Computed values

rhombohedral ordered AlTe0.25Se0.25S0.5 (R3m) / rVV10 / volume per atom 25.4 Å³ per atom